formula, theory, largest Ni-C bond length inside the adsorbate [angstrom]
Ni(CH₃C(O)CC(CH₃)O)* on Al/Ni-terminated NiAl(110), rev-vdW-DF2, 2.06